Calculated properties

Within r²SCAN, anti-ThCr2Si2-type La2BiO2 is found to have a formation energy per atom of -2.9 eV per atom.
Within r²SCAN, LiMgIrSb in F-43m is found to have a cell volume per atom of 16 Å³ per atom.
Sr2WO5 in P21/m was studied in r²SCAN, where its magnetic moment per atom equals 0.0 Bohr magnetons per atom.
KNaS in Pnma was studied in r2SCAN+rVV10, where its formation energy per atom equals -1.3 eV per atom.
LaMgCo4 in F-43m was studied in GGA-PBE, where its calculated energy gap equals 0.0 eV.
Within HSE, MgHgTe2 in P-4m2 is found to have a formation energy per atom of -0.7 eV per atom.
Within r²SCAN, PbGeF8 in R-3 is found to have a density ρ of 5.94 g/cm^3, a signed distance to the hull of all other phases (positive above) of 26 meV per atom and an E_coh per atom of 3.64 eV per atom.
Pt3Al2 in C2/m was studied in GGA-PBE, where its formation energy per atom equals -0.9 eV per atom.